PBEsol gives Cu3Au2Sn [C2] (remark: doubtful: two programs disagree under PBEsol) a ΔE_mix vs. R32 Au5Sn and R32 Cu5Sn of -14.00 meV per atom.